DFT results

Within DFT-r2SCAN, the (0 1 0) surface plane of Ta2VIr3Ge3 [Imm2, no. 44] is found to have a surface energy per unit area of 2.5 J m⁻².
The (1 0 2) surface plane of BaAg2Sn2 [I4/mmm, no. 139] was studied in DFT-r2SCAN, where its surface energy per unit area equals 0.7 J m⁻².
The (2 1 0) surface plane of Ba2Sc2O5 [P4/mmm, no. 123] was studied in DFT-r2SCAN, where its surface energy per unit area equals 0.9 J m⁻².
The (20-21) surface plane of V3B7 [P6/m, no. 175] was studied in DFT-r2SCAN, where its surface energy per unit area equals 2.7 J m⁻².
Within DFT-r2SCAN, the (10-10) surface plane of ordered Ta0.5Nb0.5N [P63/mmc, no. 194] is found to have a surface energy per unit area of 2.8 J m⁻².
The (21-30) surface of wurtzite LaN [P63mc] was studied in DFT-r2SCAN, where its surface energy per unit area equals 0.8 J m⁻².
The (101) surface of Fe3Ni3B2 [P21] was studied in DFT-r2SCAN, where its surface energy per unit area equals 2.5 J m⁻².
The (1 1 1) surface plane of RaPbF6 [Cmme, no. 67] was studied in DFT-r2SCAN (remark: may be polar), where its surface energy per unit area equals 0.7 J m⁻².
The (01-12) surface plane of Co4Rh2O9 [P-3c1, no. 165] (non-spin-polarized) was studied in DFT-r2SCAN, where its surface energy per unit area equals 1.7 J m⁻².
The (1 0 1) surface plane of Rb3ReO5 [P21/c, no. 14] was studied in DFT-r2SCAN, where its surface energy per unit area equals 0.2 J m⁻².
Within r2SCAN+rVV10, the (130) surface of Te3Se3 [Cm] is found to have a surface energy per unit area of 0.1 J m⁻².
The (11-20) surface of NiAs-type PtBi [P63/mmc] was studied in DFT-r2SCAN, where its surface energy per unit area equals 0.7 J m⁻².
Within r2SCAN+rVV10, the (0 1 0) surface plane of CH2ClF (Freon 31) [P21, no. 4] is found to have a surface energy per unit area of 0.2 J m⁻².
Within DFT-r2SCAN, the (1 0 0) surface plane of cubic barium metastannate is found to have a surface energy per unit area of 1.2 J m⁻².
Within r2SCAN+rVV10, the (11-1) surface of NaVO3 [Cc] (remark: perhaps lowered by a distortion) is found to have a surface energy per unit area of 0.7 J m⁻².
Within DFT-r2SCAN, the (0001) surface plane of ScAlTeO6 [P312, no. 149] is found to have a surface energy per unit area of 1.5 J m⁻².
The (1 1 0) surface plane of ScAgSn [F-43m, no. 216] was studied in DFT-r2SCAN, where its surface energy per unit area equals 1.4 J m⁻².
Within r2SCAN+rVV10, the (0 1 0) surface plane of Cs2CdGeTe4 [C2, no. 5] is found to have a surface energy per unit area of 0.2 J m⁻².
Within DFT-r2SCAN, the (01-15) surface plane of La4PtCTe2 [R-3m, no. 166] is found to have a surface energy per unit area of 0.6 J m⁻².
The (1 1 0) surface plane of Zr3NiAl2N [Fd-3m, no. 227] (non-spin-polarized) was studied in DFT-r2SCAN, where its surface energy per unit area equals 2.2 J m⁻².
Within r2SCAN+rVV10, the (1 0 0) surface plane of LiAgAl2Se4 [I-4, no. 82] is found to have a surface energy per unit area of 0.7 J m⁻².
Within DFT-r2SCAN, the (3 1 0) surface plane of Lu2O2(SO4) (lutetium oxysulphate) [C2/c, no. 15] is found to have a surface energy per unit area of 0.7 J m⁻².
Within DFT-r2SCAN, the (10-14) surface of calcite-type FeBO3 [R-3c] is found to have a surface energy per unit area of 0.8 J m⁻².
Within DFT-r2SCAN, the (1 0 0) surface plane of Cs2KGaOS2 [P21/c, no. 14] is found to have a surface energy per unit area of 0.3 J m⁻².